Calculated properties

PBE run on WMoTe3S, two-dimensional crystal finished: energy of mixing from WMoTe4 and WMoS4 as such sheets = -16.50 meV/atom